DFT results

Calculations on a Zn atom (bonded to 4 O; 3.17 Å from the defect) at an O vacancy holding two H (charge 0; as two H on metals; the missing O was bonded to 2 In and 1 Zn; nearest metals In at 2.0 Å, In at 2.4 Å, Zn at 3.2 Å, Ga at 3.3 Å and Ga at 3.6 Å) in amorphous InGaZnO4 (a-InGaZnO4) with DFT-r2SCAN (remark: such values missed their lab check; a learned potential made the glass) yield a ⁶⁷Zn quadrupolar coupling constant C_Q of 35.5 MHz and a ηQ of 0.62.